Computed values

Formula; Case; Theory; Remark; est. post-escape outward K.E. of W (recoil energy 11.22 eV) [eV]; est. post-escape outward K.E. of W (recoil energy 12.87 eV) [eV]; est. post-escape outward K.E. of W (recoil energy 14.25 eV) [eV]
(2×1)-O phase on W(110), with half a monolayer of O in threefold hollow sites; recoil ejection of W from the surface, kick along the outward normal to W, 10 W-W and 1 W-O bonds to the surface, 1.20 Å below the highest atom, 1.13 nm² cell at 0 K; r2SCAN molecular dynamics; "not checked against measurements; the free atom's calculated spin isn't the real one's"; 0.34; 1.55; 2.20